When a two-dimensional structure of ordered InTe$_{0.375}$Se$_{0.375}$S$_{0.25}$ is calculated with GAM (remark: doubtful: it includes the strain energy of another functional's geometry), the energy of mixing from In4Se3S and In4Te3S as such sheets is -1.452 meV/atom.